First-principles data

Formula; Space group; Theory; θD from elastic constants [K]
Cs3LaLu2S6; Cm; PBEsol; 229.0
In5NP3As; Imm2; GFN1-xTB (tight binding); 231.3
BaCu2SiS4; I-42m; LDA; 267.7
Hf2LiIn; P4/mmm; HSE06; 253.5
La2PtAu; R-3m; HSE06; 162.5
In4N3P; Cm; r2SCAN; 339.6
RuRh2Al4; Cmmm; PBEsol; 477.4
NaCu3S2; P-3m1; PBEsol; 220.1